formula & case & method & remark & result \\
\hline
free-standing (110) slab of polar orthorhombic (Pca21) HfO2 with 8 cation layers & top and bottom surfaces each with 5 adsorbed H2O per 36 Å² cell, polar direction c & LDA on r2SCAN+rVV10 geometries & the same calculation in r2SCAN+rVV10 missed its lab check & surface energy γ (mean of both faces, relative to the crystal and free H2O at 0 K) -1.61 J m-2; adsorption energy per H2O relative to the bare film (negative if favorable) -1.585 eV \\
a free-standing (110) film of 8 cation layers cut from monoclinic (P21/c) ZrO2 & with 1 × (3 O replaced by 2 N) on each face per 39 Å² cell & LDA on r2SCAN+rVV10 geometries & not checked against measurements & surface energy γ (mean of both faces, relative to the crystal and free NH3 and H2O at 0 K) 3.63 J m-2; energy with respect to the bulk monoclinic (P21/c) phase and isolated NH3 and H2O molecules at 0 K 1090.5 meV per cation; substitution energy relative to the bare film per 3 O replaced with 2 N, with NH3 as reactant and H2O as product (negative if favourable) 4.964 eV; absolute vacuum-level difference between the two surfaces 0.01 eV \\
free-standing (010) slab of polar orthorhombic (Pca21) Hf0.5Zr0.5O2 with 6 cation layers & polar axis along c, alternating Hf and Zr planes, 2 NH3 adsorbed per 27 Å² surface cell on each side & PBEsol on r2SCAN+rVV10 geometries & not checked against measurements & surface energy γ (mean of both faces, relative to the crystal and free NH3 at 0 K) 0.32 J m-2; energy with respect to the bulk monoclinic (P21/c) phase and isolated NH3 at 0 K 144.4 meV per cation; bulk energy of the parent phase with respect to monoclinic P21/c bulk 55.2 meV per cation; adsorption energy per NH3 relative to the bare film (negative if favorable) -1.229 eV \\